First-principles data

r2SCAN+D3(BJ) predicts that cubic O4Sc2Zn (space group #227) has a ΔHf of -3.2 eV per atom.
AM05 gives rhombohedral H4In4KRb3Sb4 (space group #160) (remark: doubtful: it includes the strain energy of another functional's geometry) a ΔHf of -0.3 eV per atom.